With DFT-r2SCAN, we obtain for Ir2RhV3 in P4/mmm, #123 a nearest neighbours (V–Ir) of 2.63 Å and a nearest neighbours (V–Rh) of 2.66 Å.